First-principles data

Crystal & Space group & Method & Density of states N(E) averaged over approximately EF ± 0.4 eV [states/eV per atom] \\
\hline
Pd4ScBa2Sb3 & P-4m2 & r2SCAN & 0.538 \\